Computed values

Formula & Case & Method & Remark & Result \\
\hline
amorphous In-Zn-O with In:Zn = 2:1 & In atom (bonded to 5 O at 2.10 to 2.16 Å), defect-free, quenched sample 4 & r2SCAN & such values missed their lab check, which had only other elements; a learned potential made the glass & C_Q(¹¹⁵In) 144 MHz; electric-field-gradient (EFG) asymmetry η 0.88 \\
amorphous In-Zn-O with In:Zn = 5:1 & In atom (bonded to 5 O; 3.60 Å from the defect) at an O vacancy (charge +2; the missing O was bonded to 4 In; nearest metals In at 1.8 Å, In at 2.4 Å, In at 2.9 Å, In at 3.0 Å and Zn at 3.2 Å) & HSE06 on r2SCAN geometries & such values missed their lab check, which had only other elements; a learned potential made the glass & C_Q(¹¹⁵In) -121 MHz \\
amorphous In2O3 & In atom (bonded to 5 O; to 4 O without the defect; 2.84 Å from the defect) at interstitial H (charge -1; as a hydroxyl; nearest metals In at 2.6 Å, In at 2.7 Å, In at 2.8 Å, In at 2.8 Å and In at 2.9 Å) & LAK on r2SCAN geometries & such values missed their lab check, which had only other elements; a learned potential made the glass; metals trap two of the electrons, and in HSE06 such forms are almost never as stable as charge +1; includes a lasting rearrangement of the glass & C_Q(¹¹⁵In) -169 MHz \\
amorphous In-Ga oxide (In:Ga = 2:1) & In atom (bonded to 6 O; to 7 O without the defect; 2.41 Å from the defect) at an O vacancy holding two H (charge +2; as one H on metal and a hydroxyl; the missing O was bonded to 1 In and 2 Ga; nearest metals Ga at 2.0 Å, Ga at 2.1 Å, In at 2.4 Å, In at 3.0 Å and Ga at 3.7 Å) & LAK on r2SCAN geometries & such values missed their lab check, which had only other elements; a learned potential made the glass & C_Q(¹¹⁵In) -109 MHz \\
amorphous InGaZnO_x (In/Ga/Zn molar ratio 3/2/1) & In atom (bonded to 5 O; 2.55 Å from the defect) at an O vacancy holding one H (charge +1; as H on metal; the missing O was bonded to 1 In and 2 Ga; nearest metals Ga at 1.7 Å, Ga at 2.1 Å, In at 2.5 Å, Ga at 3.0 Å and Zn at 3.6 Å) & LAK on r2SCAN geometries & such values missed their lab check, which had only other elements; a learned potential made the glass & C_Q(¹¹⁵In) 134 MHz \\
amorphous InGaZnO_x (In/Ga/Zn molar ratio 3/1/1) & In atom (neighbours O at 2.06, 2.13, 2.13, 2.14 and 2.19 Å; nearest metal In at 3.13 Å; 2.26 Å from the defect) at an O vacancy (charge +2; the missing O was bonded to 2 In and 1 Ga; nearest metals Ga at 2.1 Å, In at 2.2 Å, In at 2.3 Å, In at 3.2 Å and Zn at 3.3 Å) & LAK on r2SCAN geometries & such values missed their lab check, which had only other elements; a learned potential made the glass; includes a lasting rearrangement of the glass & C_Q(¹¹⁵In) 296 MHz; electric-field-gradient (EFG) asymmetry η 0.54 \\
amorphous InGaZnO_x (In/Ga/Zn molar ratio 2/3/1) & In atom (bonded to 4 O and 1 H; to 5 O without the defect; 2.13 Å from the defect) at an O vacancy holding one H (charge +1; as H on metal; the missing O was bonded to 3 In; nearest metals In at 2.0 Å, In at 2.1 Å, In at 2.4 Å, Ga at 3.1 Å and Zn at 3.3 Å) & r2SCAN & such values missed their lab check, which had only other elements; a learned potential made the glass & C_Q(¹¹⁵In) 108 MHz; electric-field-gradient (EFG) asymmetry η 0.41 \\
amorphous InGaZnO_x (In/Ga/Zn molar ratio 10/1/1) & In atom (bonded to 5 O; 3.32 Å from the defect) at interstitial H (charge -1; as H on metal; nearest metals Ga at 1.6 Å, In at 2.9 Å, In at 3.1 Å, Zn at 3.2 Å and In at 3.3 Å) & HSE06 on r2SCAN geometries & such values missed their lab check, which had only other elements; a learned potential made the glass; the structure isn't a minimum in HSE06; usually not the lowest form at this charge & C_Q(¹¹⁵In) 321 MHz \\